Relaxed structures from a DFT study of Ti on Ge's site in Ge4SeS3 (P-1)

They can include metastable forms and reference structures, such as a clean host or a free molecule. Learned potentials proposed many of the starting structures, and made any amorphous part.

A periodic cell (Ge31S24Se8Ti, charge +1, atomic moments summing to 0.8 μB), relaxed in r2SCAN+rVV10:
64
Lattice="2.3529 -11.3034 -0.0003 -11.5463 -0.0593 -0.0006 -3.515 2.8268 -10.6645" pbc="T T T"
Ti -1.315 -7.218 -9.878
Ge -6.816 -7.453 -9.42
Ge -10.275 -4.609 -9.416
Ge -4.534 -4.595 -9.375
Ge -8.016 -1.804 -9.411
Ge -2.232 -1.758 -9.407
Ge -5.718 0.981 -9.395
Ge -11.409 0.959 -9.326
S -3.489 -7.905 -9.155
S -12.674 -4.954 -9.195
S -9.167 -7.913 -9.108
S -6.908 -5.028 -9.071
S -10.387 -2.212 -9.086
S -4.616 -2.182 -9.078
S -13.828 0.597 -9.112
S -8.096 0.605 -9.079
Se -0.626 -7.711 -7.398
S -9.777 -5.051 -7.057
S -3.97 -5.028 -7.028
S -10.908 0.583 -6.964
S -5.166 0.65 -7.038
Se -6.339 -7.82 -6.92
Se -7.516 -2.168 -6.914
Se -1.756 -2.097 -6.916
Ge -9.72 -7.44 -6.796
Ge -3.812 -7.42 -6.759
Ge -1.599 -4.652 -6.788
Ge -2.823 1.124 -6.792
Ge -7.4 -4.702 -6.713
Ge -10.774 -1.825 -6.713
Ge -4.993 -1.756 -6.712
Ge -8.529 0.962 -6.704
Ge -5.309 -3.868 -3.968
Ge -8.805 -1.175 -4.044
Ge -3.077 -1.076 -3.954
Ge -9.874 -9.547 -3.868
Ge -4.176 -9.516 -3.9
Ge -7.701 -6.781 -3.916
Ge -1.952 -6.708 -3.886
Ge -11.097 -3.892 -3.924
Se -10.975 -6.421 -3.668
Se -5.181 -6.401 -3.734
S -8.715 -3.564 -3.659
Se -6.315 -0.738 -3.728
S -1.807 -9.105 -3.583
S -2.936 -3.475 -3.649
Se -12.103 -0.744 -3.629
S -7.532 -9.188 -3.527
S -8.068 -6.342 -1.555
S -5.78 -3.538 -1.596
S -9.164 -0.774 -1.634
S -3.477 -0.672 -1.585
S -4.681 -9.181 -1.507
S -2.34 -6.281 -1.538
S -0.036 -3.418 -1.519
S 1.159 -9.146 -1.43
Ge -8.167 -3.917 -1.289
Ge -2.457 -3.845 -1.273
Ge -7.002 -9.726 -1.235
Ge -1.289 -9.583 -1.221
Ge -10.431 -6.731 -1.158
Ge -4.73 -6.723 -1.218
Ge -11.491 -1.106 -1.213
Ge -5.846 -1.13 -1.229

A periodic cell (Ge31S24Se8Ti, charge +2), relaxed in r2SCAN+rVV10 with forces of up to 0.12 eV/Å left:
64
Lattice="2.3529 -11.3034 -0.0003 -11.5463 -0.0593 -0.0006 -3.515 2.8268 -10.6645" pbc="T T T"
Ge -1.108 -7.313 -9.469
Ge -8.065 -1.787 -9.404
Ge -2.222 -1.807 -9.402
Ge -5.724 1.037 -9.388
Ge -6.793 -7.424 -9.345
Ge -4.539 -4.679 -9.292
Ge -10.313 -4.587 -9.324
Ge -11.41 1.004 -9.346
S -9.161 -7.853 -9.092
S -3.43 -7.851 -9.098
S -4.62 -2.259 -9.118
S -10.442 -2.178 -9.055
S -13.828 0.584 -9.14
S -8.09 0.648 -9.07
S -12.727 -5.004 -9.036
S -6.925 -5.016 -8.988
S -5.134 0.596 -7.092
Se -0.534 -7.793 -7.046
S -9.82 -5.009 -6.986
S -4.005 -5.04 -6.968
S -10.936 0.632 -6.967
Se -6.32 -7.815 -6.886
Se -7.549 -2.134 -6.924
Se -1.784 -2.106 -6.87
Ge -2.745 0.968 -6.807
Ge -9.6 -7.411 -6.722
Ge -3.809 -7.447 -6.719
Ge -1.645 -4.624 -6.671
Ge -10.805 -1.77 -6.682
Ge -5.026 -1.804 -6.749
Ge -8.561 0.967 -6.701
Ge -7.45 -4.647 -6.621
Ge -4.184 -9.59 -4.07
Ge -1.837 -6.655 -4.12
S -1.739 -9.153 -4.031
Ge -11.106 -3.807 -3.987
Ge -8.95 -1.107 -3.984
Ge -7.654 -6.82 -3.865
Ge -5.263 -3.9 -3.891
Ge -3.12 -1.088 -3.872
Ge -9.973 -9.504 -3.828
Se -10.911 -6.338 -3.84
Se -6.428 -0.778 -3.81
S -8.74 -3.49 -3.668
Se -5.121 -6.437 -3.643
Se -12.217 -0.701 -3.578
S -2.908 -3.478 -3.472
S -7.601 -9.198 -3.411
Ti -1.694 -9.215 -1.766
S -2.123 -6.641 -1.654
S -4.208 -9.285 -1.636
S 0.722 -8.965 -1.558
S -8.129 -6.314 -1.55
S -5.824 -3.484 -1.571
S 0.031 -3.496 -1.553
S -3.731 -0.283 -1.576
S -9.26 -0.74 -1.545
Ge -10.538 -6.61 -1.304
Ge -8.211 -3.888 -1.297
Ge -6.025 -1.058 -1.29
Ge -4.513 -6.876 -1.213
Ge -6.955 -9.723 -1.083
Ge -2.263 -3.974 -1.14
Ge -0.074 -1.092 -1.085

A periodic cell (Ge31S24Se8Ti, atomic moments summing to 1.5 μB), relaxed in r2SCAN+rVV10 with forces of up to 0.14 eV/Å left:
64
Lattice="2.3529 -11.3034 -0.0003 -11.5463 -0.0593 -0.0006 -3.515 2.8268 -10.6645" pbc="T T T"
Ge -12.567 -7.456 -9.493
Ge -6.851 -7.294 -9.504
Ge -4.661 -4.647 -9.486
Ge -13.765 -1.867 -9.469
Ge -8.047 -1.784 -9.454
Ge -5.708 0.957 -9.461
Ge -10.293 -4.637 -9.368
Ge -11.434 1.01 -9.422
S -3.435 -7.861 -9.221
S -9.184 -7.849 -9.155
S -4.615 -2.247 -9.167
S -12.677 -5.053 -9.074
S -10.416 -2.215 -9.097
S -13.826 0.573 -9.134
S -8.097 0.634 -9.111
S -7.017 -4.937 -9.047
S -4.034 -5.037 -7.175
Se -6.36 -7.777 -7.055
S -5.138 0.607 -7.095
Se -0.574 -7.817 -6.972
S -9.813 -5.045 -7.002
Se -7.532 -2.112 -6.95
Se -1.761 -2.138 -6.954
S -10.93 0.622 -7.047
Ge -9.61 -7.456 -6.754
Ge -3.866 -7.403 -6.797
Ge -5.002 -1.801 -6.774
Ge -2.761 0.959 -6.778
Ge -1.664 -4.669 -6.728
Ge -7.451 -4.629 -6.651
Ge -10.79 -1.784 -6.73
Ge -8.557 0.996 -6.747
Ge -7.739 -6.745 -3.961
Ge -11.132 -3.901 -3.962
Ge -5.343 -3.829 -3.989
Ge -8.86 -1.072 -3.952
Ge -9.959 -9.52 -3.877
Ge -3.96 -9.488 -3.859
Ge -3.122 -1.052 -3.892
Ge -1.909 -6.876 -3.839
Se -5.216 -6.363 -3.818
S -7.563 -9.14 -3.675
Se -10.967 -6.425 -3.689
S -8.748 -3.49 -3.683
S -2.968 -3.48 -3.69
Se -12.135 -0.746 -3.741
Se -6.335 -0.715 -3.705
S -1.719 -9.157 -3.102
S -4.685 -9.121 -1.581
S -8.058 -6.304 -1.593
S -2.382 -6.254 -1.554
S -5.814 -3.541 -1.615
S -0.051 -3.486 -1.603
S -9.258 -0.671 -1.592
S 1.271 -9.115 -1.481
S -3.456 -0.796 -1.502
Ge -7.049 -9.544 -1.308
Ge -4.763 -6.684 -1.315
Ge -8.2 -3.895 -1.332
Ge -2.469 -3.837 -1.325
Ge -11.627 -1.132 -1.264
Ge -10.418 -6.792 -1.206
Ge -5.814 -1.132 -1.222
Ti -0.982 -9.74 -0.741

A periodic cell (Ge31S24Se8Ti, charge -2, atomic moments summing to 1.4 μB), relaxed in r2SCAN+rVV10 with forces of up to 0.15 eV/Å left:
64
Lattice="2.3529 -11.3034 -0.0003 -11.5463 -0.0593 -0.0006 -3.515 2.8268 -10.6645" pbc="T T T"
Ge -6.485 -7.131 -9.664
Ge -4.684 -4.967 -9.602
Ge -2.359 -1.746 -9.452
Ge -12.419 -7.547 -9.396
Ge -8.002 -1.81 -9.422
Ge -5.589 0.839 -9.371
Ge -11.517 1.136 -9.42
Ge -10.233 -4.67 -9.347
S -3.288 -7.969 -9.235
S -9.332 -7.834 -9.094
S -12.618 -5.099 -9.092
S -7.046 -4.879 -9.117
S -10.395 -2.23 -9.11
S -4.681 -2.069 -9.126
S -13.9 0.629 -9.079
S -8.039 0.61 -9.121
S -4.025 -5.134 -7.281
Se -6.279 -7.76 -7.194
S -10.935 0.631 -7.074
S -9.785 -5.051 -6.981
Se -1.78 -2.154 -6.967
S -5.177 0.636 -6.979
Se -0.592 -7.793 -6.861
Ge -3.775 -7.498 -6.861
Se -7.545 -2.125 -6.92
Ge -9.592 -7.491 -6.769
Ge -1.683 -4.701 -6.789
Ge -10.803 -1.776 -6.774
Ge -4.99 -1.806 -6.795
Ge -8.56 1.031 -6.803
Ge -7.406 -4.665 -6.721
Ge -2.794 0.978 -6.711
Ge -7.756 -6.705 -3.96
Ge -11.152 -3.896 -3.958
Ge -5.375 -3.824 -3.982
Ge -8.871 -1.059 -3.955
Ge -10.002 -9.46 -3.872
Ge -3.958 -9.469 -3.853
Ge -3.164 -1.054 -3.888
Ge -1.918 -6.916 -3.811
Se -5.23 -6.352 -3.835
Se -12.18 -0.71 -3.752
S -7.594 -9.102 -3.707
Se -10.982 -6.412 -3.664
S -8.77 -3.477 -3.669
S -2.993 -3.482 -3.693
Se -6.361 -0.7 -3.687
S -1.7 -9.193 -3.061
S -4.722 -9.094 -1.606
S -8.055 -6.301 -1.582
S -2.396 -6.245 -1.552
S -5.836 -3.537 -1.612
S -0.081 -3.45 -1.607
S -9.295 -0.641 -1.602
S 1.311 -9.095 -1.481
S -3.481 -0.848 -1.488
Ge -7.085 -9.503 -1.321
Ge -4.78 -6.669 -1.32
Ge -8.211 -3.897 -1.303
Ge -2.498 -3.83 -1.314
Ge -11.67 -1.086 -1.277
Ge -5.848 -1.108 -1.17
Ge -10.437 -6.787 -1.142
Ti -0.919 -9.825 -0.686

A periodic cell (Ge31S24Se8Ti, charge -2, atomic moments summing to 2.5 μB), relaxed in r2SCAN+rVV10 with forces of up to 0.18 eV/Å left:
64
Lattice="2.3529 -11.3034 -0.0003 -11.5463 -0.0593 -0.0006 -3.515 2.8268 -10.6645" pbc="T T T"
Ge -6.75 -7.255 -9.558
Ge -12.51 -7.479 -9.487
Ge -4.648 -4.698 -9.488
Ge -13.724 -1.876 -9.467
Ge -7.987 -1.776 -9.451
Ge -5.647 0.934 -9.444
Ge -11.378 1.011 -9.412
Ge -10.255 -4.634 -9.349
S -3.367 -7.891 -9.236
S -4.576 -2.265 -9.157
S -9.118 -7.854 -9.149
S -12.648 -5.058 -9.086
S -10.376 -2.208 -9.092
S -13.792 0.571 -9.132
S -8.06 0.638 -9.105
S -7.013 -4.917 -9.028
S -4.012 -5.077 -7.163
Se -6.295 -7.792 -7.087
S -5.114 0.582 -7.076
Se -0.539 -7.836 -6.959
S -9.804 -5.058 -6.976
Se -1.75 -2.154 -6.951
S -10.907 0.611 -7.032
Se -7.519 -2.114 -6.943
Ge -3.799 -7.456 -6.804
Ge -4.959 -1.827 -6.759
Ge -2.715 0.925 -6.76
Ge -9.568 -7.489 -6.748
Ge -1.644 -4.697 -6.74
Ge -10.754 -1.796 -6.714
Ge -8.513 0.976 -6.734
Ge -7.436 -4.643 -6.641
Ge -7.784 -6.715 -3.967
Ge -11.157 -3.894 -3.96
Ge -5.37 -3.814 -3.993
Ge -8.889 -1.046 -3.973
Ge -10.019 -9.469 -3.904
Ge -3.991 -9.441 -3.867
Ge -3.171 -1.014 -3.888
Ge -1.959 -6.893 -3.82
Se -5.24 -6.355 -3.824
Se -12.177 -0.717 -3.764
S -7.611 -9.11 -3.712
Se -10.986 -6.426 -3.704
S -8.773 -3.472 -3.701
S -2.994 -3.457 -3.72
Se -6.359 -0.691 -3.725
S -1.75 -9.165 -3.066
S -4.762 -9.097 -1.602
S -8.087 -6.31 -1.589
S -5.843 -3.544 -1.622
S -0.082 -3.472 -1.609
S -9.305 -0.654 -1.605
S 1.24 -9.108 -1.494
S -2.425 -6.241 -1.55
S -3.499 -0.798 -1.486
Ge -7.123 -9.523 -1.328
Ge -4.819 -6.672 -1.318
Ge -8.23 -3.904 -1.337
Ge -2.509 -3.821 -1.337
Ge -11.677 -1.099 -1.281
Ge 1.064 -6.756 -1.21
Ge -5.85 -1.11 -1.23
Ti -1.008 -9.75 -0.622

A periodic cell (Ge31S24Se8Ti, charge -1, atomic moments summing to 2 μB), relaxed in r2SCAN+rVV10 with forces of up to 0.17 eV/Å left:
64
Lattice="2.3529 -11.3034 -0.0003 -11.5463 -0.0593 -0.0006 -3.515 2.8268 -10.6645" pbc="T T T"
Ge -6.753 -7.235 -9.58
Ge -12.519 -7.479 -9.492
Ge -4.656 -4.705 -9.49
Ge -13.763 -1.878 -9.466
Ge -10.26 -4.641 -9.357
Ge -8.012 -1.783 -9.443
Ge -5.662 0.928 -9.439
Ge -11.413 1.033 -9.428
S -3.374 -7.891 -9.236
S -9.131 -7.841 -9.156
S -4.601 -2.258 -9.151
S -12.646 -5.067 -9.082
S -10.393 -2.213 -9.094
S -13.816 0.57 -9.135
S -8.067 0.637 -9.105
S -7.016 -4.905 -9.028
S -4.007 -5.07 -7.181
Se -6.297 -7.768 -7.112
S -10.917 0.625 -7.057
S -5.119 0.592 -7.072
Se -0.524 -7.824 -6.972
S -9.801 -5.053 -6.99
Se -1.746 -2.152 -6.952
Se -7.523 -2.105 -6.936
Ge -9.561 -7.474 -6.765
Ge -3.805 -7.447 -6.829
Ge -4.983 -1.818 -6.766
Ge -2.735 0.949 -6.778
Ge -8.543 1.013 -6.754
Ge -1.642 -4.69 -6.74
Ge -10.775 -1.782 -6.732
Ge -7.44 -4.628 -6.639
Ge -7.764 -6.726 -3.961
Ge -11.154 -3.904 -3.957
Ge -5.36 -3.832 -3.992
Ge -10.026 -9.481 -3.871
Ge -3.981 -9.467 -3.856
Ge -8.877 -1.059 -3.949
Ge -3.155 -1.05 -3.887
Ge -1.934 -6.918 -3.822
Se -5.234 -6.362 -3.82
Se -12.173 -0.725 -3.754
S -7.621 -9.118 -3.699
Se -10.986 -6.429 -3.69
S -8.77 -3.481 -3.679
S -2.983 -3.477 -3.696
Se -6.358 -0.705 -3.706
S -1.739 -9.18 -3.062
S -4.748 -9.099 -1.602
S -8.074 -6.305 -1.589
S -2.401 -6.248 -1.554
S -5.837 -3.54 -1.622
S -0.078 -3.467 -1.607
S -9.297 -0.649 -1.6
S 1.246 -9.11 -1.48
S -3.48 -0.806 -1.489
Ge -7.108 -9.515 -1.326
Ge -4.786 -6.672 -1.316
Ge -8.219 -3.897 -1.327
Ge -2.496 -3.829 -1.322
Ge -11.669 -1.105 -1.282
Ge -10.449 -6.803 -1.202
Ge -5.833 -1.116 -1.224
Ti -1.019 -9.765 -0.639

A periodic cell (Ge31S24Se8Ti, charge +1, atomic moments summing to 0.8 μB), relaxed in r2SCAN+rVV10:
64
Lattice="2.3529 -11.3034 -0.0003 -11.5463 -0.0593 -0.0006 -3.515 2.8268 -10.6645" pbc="T T T"
Ge -12.579 -7.433 -9.5
Ge -6.868 -7.288 -9.5
Ge -13.749 -1.866 -9.457
Ge -8.046 -1.788 -9.45
Ge -5.721 0.989 -9.468
Ge -10.301 -4.622 -9.373
Ge -4.67 -4.628 -9.427
Ge -11.424 0.996 -9.409
S -9.183 -7.852 -9.169
S -3.46 -7.833 -9.246
S -4.61 -2.254 -9.161
S -12.687 -5.041 -9.072
S -10.413 -2.207 -9.094
S -13.821 0.569 -9.137
S -8.1 0.635 -9.107
S -7.013 -4.935 -9.04
Se -6.36 -7.779 -7.063
S -4.037 -5.019 -7.142
S -5.148 0.626 -7.11
Se -0.564 -7.811 -6.996
S -9.813 -5.044 -7.012
S -10.934 0.621 -7.034
Se -7.533 -2.111 -6.944
Se -1.757 -2.139 -6.943
Ge -9.601 -7.45 -6.766
Ge -3.883 -7.385 -6.791
Ge -5.015 -1.774 -6.766
Ge -2.767 0.97 -6.792
Ge -1.653 -4.663 -6.719
Ge -10.789 -1.785 -6.724
Ge -8.559 0.994 -6.744
Ge -7.457 -4.628 -6.636
Ge -7.734 -6.744 -3.965
Ge -11.121 -3.898 -3.969
Ge -5.335 -3.83 -3.985
Ge -8.867 -1.08 -3.956
Ge -9.939 -9.547 -3.91
Ge -3.089 -1.075 -3.888
Ge -3.99 -9.507 -3.843
Ge -1.881 -6.904 -3.827
Se -5.211 -6.361 -3.812
S -7.561 -9.145 -3.68
Se -10.956 -6.433 -3.715
S -8.739 -3.496 -3.689
S -2.947 -3.5 -3.686
Se -12.124 -0.765 -3.734
Se -6.342 -0.717 -3.706
S -1.701 -9.215 -3.111
S -4.692 -9.118 -1.57
S -8.067 -6.308 -1.592
S -5.817 -3.526 -1.611
S -0.036 -3.501 -1.603
S -9.25 -0.679 -1.59
S 1.214 -9.085 -1.509
S -2.36 -6.288 -1.545
S -3.474 -0.775 -1.477
Ge -7.055 -9.553 -1.312
Ge -4.76 -6.685 -1.308
Ge -8.204 -3.892 -1.332
Ge -2.444 -3.868 -1.328
Ge -10.422 -6.727 -1.22
Ge -11.608 -1.151 -1.245
Ge -5.863 -1.134 -1.213
Ti -0.97 -9.76 -0.812

A periodic cell (Ge31S24Se8Ti, charge +2), relaxed in r2SCAN+rVV10 with forces of up to 0.14 eV/Å left:
64
Lattice="2.3529 -11.3034 -0.0003 -11.5463 -0.0593 -0.0006 -3.515 2.8268 -10.6645" pbc="T T T"
Ge -12.581 -7.429 -9.482
Ge -6.853 -7.254 -9.479
Ge -8.053 -1.768 -9.457
Ge -5.723 1.006 -9.461
Ge -10.316 -4.615 -9.373
Ge -4.702 -4.633 -9.42
Ge -13.745 -1.884 -9.439
Ge -11.396 0.988 -9.394
S -9.153 -7.85 -9.177
S -3.461 -7.824 -9.235
S -4.617 -2.263 -9.169
S -12.701 -5.041 -9.069
S -10.421 -2.2 -9.097
S -13.797 0.554 -9.148
S -8.103 0.658 -9.111
S -7.036 -4.913 -9.032
Se -6.366 -7.765 -7.057
S -4.056 -5.005 -7.145
S -5.143 0.637 -7.115
Se -0.564 -7.814 -6.993
S -9.829 -5.044 -7.012
Se -7.541 -2.092 -6.95
S -10.926 0.616 -7.028
Se -1.756 -2.137 -6.935
Ge -9.6 -7.446 -6.774
Ge -3.896 -7.364 -6.773
Ge -5.023 -1.763 -6.777
Ge -2.765 0.972 -6.809
Ge -1.668 -4.662 -6.72
Ge -10.78 -1.794 -6.726
Ge -8.547 0.998 -6.746
Ge -7.478 -4.609 -6.622
Ge -7.75 -6.747 -3.978
Ge -11.107 -3.911 -3.992
Ge -5.337 -3.823 -4.001
Ge -8.859 -1.088 -3.978
Ge -9.929 -9.6 -3.941
Ge -3.04 -1.091 -3.935
Ge -3.998 -9.499 -3.821
Ge -1.886 -6.903 -3.81
Se -5.224 -6.356 -3.811
S -7.586 -9.154 -3.679
Se -10.952 -6.464 -3.728
S -8.728 -3.505 -3.708
S -2.939 -3.492 -3.693
Se -12.086 -0.801 -3.712
Se -6.324 -0.712 -3.72
S -1.728 -9.198 -3.012
S -4.718 -9.107 -1.566
S -8.093 -6.307 -1.602
S -5.821 -3.512 -1.622
S -0.009 -3.548 -1.612
S -9.206 -0.69 -1.597
S 1.189 -9.139 -1.493
S -2.379 -6.26 -1.546
S -3.444 -0.739 -1.474
Ge -7.061 -9.563 -1.303
Ge -4.781 -6.67 -1.305
Ge -8.216 -3.885 -1.345
Ge -2.434 -3.863 -1.33
Ge -10.441 -6.652 -1.236
Ge -11.541 -1.206 -1.196
Ge -5.941 -1.144 -1.236
Ti -0.898 -9.831 -0.831

A periodic cell (Ge31S24Se8Ti, charge +1, atomic moments summing to 0.8 μB), relaxed in r2SCAN+rVV10 with forces of up to 0.12 eV/Å left:
64
Lattice="2.3529 -11.3034 -0.0003 -11.5463 -0.0593 -0.0006 -3.515 2.8268 -10.6645" pbc="T T T"
Ge -1.109 -7.327 -9.493
Ge -6.808 -7.398 -9.37
Ge -8.053 -1.783 -9.412
Ge -2.227 -1.784 -9.425
Ge -11.43 0.988 -9.37
Ge -5.728 1.037 -9.397
Ge -4.563 -4.667 -9.319
Ge -10.305 -4.61 -9.339
S -9.157 -7.867 -9.109
S -3.436 -7.85 -9.094
S -12.721 -5.002 -9.055
S -4.618 -2.259 -9.121
S -10.426 -2.199 -9.066
S -13.847 0.6 -9.12
S -8.103 0.651 -9.072
S -6.945 -4.993 -8.984
S -5.146 0.608 -7.082
Se -0.543 -7.793 -7.039
S -9.808 -5.011 -6.983
S -3.998 -5.028 -7.003
S -10.941 0.63 -6.986
Se -6.329 -7.811 -6.917
Se -7.544 -2.132 -6.919
Se -1.775 -2.112 -6.898
Ge -2.76 0.98 -6.775
Ge -9.607 -7.415 -6.728
Ge -3.815 -7.436 -6.723
Ge -1.625 -4.633 -6.687
Ge -10.803 -1.771 -6.691
Ge -5.021 -1.787 -6.739
Ge -8.566 0.967 -6.702
Ge -7.444 -4.643 -6.613
Ge -1.875 -6.681 -4.052
Ge -4.18 -9.551 -4.042
Ge -11.104 -3.829 -3.979
Ge -8.926 -1.117 -3.962
S -1.755 -9.14 -3.93
Ge -7.67 -6.818 -3.873
Ge -5.275 -3.876 -3.897
Ge -9.95 -9.494 -3.815
Se -10.938 -6.35 -3.791
Ge -3.133 -1.086 -3.844
Se -6.42 -0.746 -3.775
Se -5.151 -6.409 -3.693
S -8.733 -3.508 -3.655
Se -12.196 -0.71 -3.643
S -7.547 -9.203 -3.475
S -2.91 -3.499 -3.516
S -4.307 -9.207 -1.625
Ti -1.66 -9.236 -1.601
S -2.208 -6.579 -1.617
S -5.814 -3.499 -1.569
S 0.012 -3.487 -1.564
S 0.859 -9.019 -1.531
S -8.102 -6.329 -1.549
S -9.264 -0.733 -1.547
S -3.665 -0.423 -1.55
Ge -10.501 -6.707 -1.269
Ge -8.194 -3.907 -1.29
Ge -5.938 -1.071 -1.263
Ge -4.596 -6.816 -1.234
Ge -2.297 -3.967 -1.184
Ge -0.102 -1.071 -1.164
Ge -6.923 -9.693 -1.146

A periodic cell (Ge71S54Se18Ti, charge +2), relaxed in r2SCAN+rVV10:
144
Lattice="6.8548 8.5378 -10.6638 6.9353 8.5062 10.6651 10.3842 -8.4173 -10.6642" pbc="T T T"
Ge 14.575 1.173 -17.42
Ge 14.222 -0.991 -14.724
S 16.658 -0.564 -14.663
Ge 16.577 1.915 -14.745
Ge 18.896 4.854 -14.654
Ge 13.15 4.697 -14.56
Se 14.339 -3.491 -14.46
Se 19.048 2.325 -14.471
Se 13.302 2.156 -14.329
S 21.255 5.153 -14.314
S 15.537 5.037 -14.23
S 14.167 -0.712 -12.29
S 16.286 1.922 -12.294
S 11.469 -3.477 -12.23
S 10.343 2.214 -12.199
S 12.627 5.037 -12.218
S 18.42 5.121 -12.245
Ge 11.408 -1.143 -11.853
Ge 13.89 1.684 -11.889
Ge 10.232 4.642 -11.947
Ge 16.126 4.673 -11.884
Ge 12.563 7.458 -11.886
Ge 18.343 7.559 -11.882
Ge 10.498 -7.333 -9.458
Ge 12.859 -4.53 -9.353
Ge 9.335 -1.656 -9.418
Ge 8.163 3.937 -9.404
Ge 13.912 3.966 -9.357
Ge 19.707 3.994 -9.415
Ge 10.503 6.774 -9.355
Ge 16.227 6.796 -9.362
Ge 22.02 6.844 -9.389
Ge 15.164 -1.658 -9.313
Ge 11.673 1.14 -9.294
Ge 17.434 1.1 -9.269
S 10.456 -4.914 -9.075
S 12.788 -2.093 -9.078
S 17.325 3.519 -9.086
S 8.107 6.36 -9.114
S 19.631 6.422 -9.081
S 10.384 9.202 -9.081
S 16.144 9.208 -9.076
S 21.91 9.273 -9.1
S 9.279 0.734 -9.03
S 15.044 0.752 -8.97
S 11.538 3.555 -9.026
S 13.858 6.391 -9.038
S 7.579 -4.961 -7.017
S 6.394 0.689 -6.988
S 5.236 6.33 -7.041
S 10.99 6.377 -6.978
S 16.793 6.366 -7.021
Se 7.473 9.216 -6.982
Se 9.839 -2.096 -6.947
S 12.163 0.72 -6.943
Se 8.621 3.586 -6.894
Se 14.399 3.615 -6.876
Se 13.231 9.254 -6.911
Se 19.001 9.281 -6.927
Ge 7.621 6.68 -6.771
Ge 9.948 -4.618 -6.73
Ge 6.566 -1.712 -6.701
Ge 12.339 -1.688 -6.706
Ge 8.755 1.059 -6.661
Ge 5.369 3.932 -6.724
Ge 11.128 3.979 -6.664
Ge 16.918 3.966 -6.716
Ge 13.357 6.731 -6.667
Ge 19.157 6.75 -6.735
Ge 9.973 9.604 -6.725
Ge 15.746 9.617 -6.695
Ge 14.528 1.094 -6.607
Ge 16.6 1.887 -3.952
Ge 18.763 4.632 -3.976
Ge 8.509 -1.079 -3.916
Ge 14.267 -0.987 -3.935
Ge 5.066 1.854 -3.93
Ge 10.819 1.905 -3.937
Ge 7.239 4.678 -3.88
Ge 13.033 4.659 -3.917
Ge 15.472 7.539 -3.903
Ge 9.576 7.588 -3.869
Ge 11.895 10.292 -3.918
Ge 17.713 10.272 -3.872
Ge 14.282 13.191 -3.944
Se 5.239 -0.678 -3.705
Se 10.994 -0.624 -3.71
S 18.963 2.253 -3.651
Se 15.548 5.02 -3.702
Se 14.411 10.66 -3.698
S 7.417 2.288 -3.572
S 13.186 2.257 -3.642
Se 9.721 5.078 -3.631
S 11.946 7.896 -3.564
S 16.657 13.553 -3.638
S 17.868 7.864 -3.538
Ti 6.337 7.804 -1.738
S 2.317 -0.667 -1.575
S 8.09 -0.64 -1.556
S 13.849 -0.575 -1.568
S 4.559 2.209 -1.574
S 10.351 2.212 -1.555
S 16.099 2.21 -1.578
S 6.646 5.412 -1.575
S 8.745 8.015 -1.565
S 11.442 10.719 -1.567
S 13.782 13.514 -1.579
S 12.641 5.047 -1.541
S 14.96 7.869 -1.545
Ge 2.182 1.749 -1.285
Ge 13.717 1.836 -1.283
Ge 4.365 4.626 -1.271
Ge 9.041 10.413 -1.277
Ge 11.393 13.144 -1.284
Ge 7.979 1.789 -1.228
Ge 16.006 4.599 -1.217
Ge 12.561 7.461 -1.221
Ge 14.895 10.295 -1.215
Ge 13.734 15.931 -1.226
Ge 10.273 4.617 -1.146
Ge 11.666 1.134 1.246
Ge 5.901 1.111 1.259
Ge 8.217 3.934 1.342
Ge 13.988 3.958 1.287
Ge 10.47 6.793 1.278
Ge 12.807 9.604 1.313
S 5.834 3.533 1.606
S 11.595 3.557 1.596
S 8.118 6.337 1.647
S 13.909 6.389 1.581
S 10.411 9.202 1.607
S 12.712 12.024 1.586
S 2.976 3.474 3.659
S 8.756 3.482 3.682
Se 11.001 6.391 3.746
S 7.581 9.145 3.712
Se 9.793 12.045 3.731
Se 5.222 6.354 3.798
Ge 5.349 3.814 3.976
Ge 11.127 3.858 3.972
Ge 7.74 6.73 4.011
Ge 9.96 9.519 3.981
Ge 9.666 7.422 6.727
Se 6.385 7.792 6.952
